First-principles data

1. Mg8AlSi7As16 (space group P-4): DFT (r2SCAN) theoretical density 3.56 g/cc, energy relative to competing phases 33 meV atom⁻¹, crystal binding energy relative to isolated atoms 3.41 eV/atom, density of states at the Fermi level 0.34 per eV per atom